Computed values

hafnium zirconate [Pc], Mn(Hf) defect, polar orthorhombic polymorph, (001) planes occupied alternately by hafnium and zirconium, defect with net charge 0, electron spin 3/2 and symmetry close to C1 / r2SCAN on HSE06 geometries / net spin magnetization summed over all Hf sites 0.01 electrons / net spin magnetization summed over all Mn sites 2.92 electrons / net spin magnetization summed over all O sites 0.04 electrons / net spin magnetization summed over all Zr sites 0.03 electrons
baddeleyite-type hafnium(IV) oxide, Sn(Hf)–Sc(Hf) pair, spin-1/2 center with charge 0 and roughly C1 symmetry / r2SCAN on HSE06 geometries / net spin magnetization summed over all Hf sites -0.04 electrons / net spin magnetization summed over all O sites 1.05 electrons / net spin magnetization summed over all Sc sites -0.01 electrons / net spin magnetization summed over all Sn sites 0.00 electrons
hexagonal lanthanum sesquioxide, Y(La)–Hf(La) pair, spin-1/2 center with charge 0 and roughly C1 symmetry / r2SCAN on HSE06 geometries / net spin magnetization summed over all Hf sites 0.00 electrons / net spin magnetization summed over all La sites 0.50 electrons / net spin magnetization summed over all O sites 0.43 electrons / net spin magnetization summed over all Y sites 0.06 electrons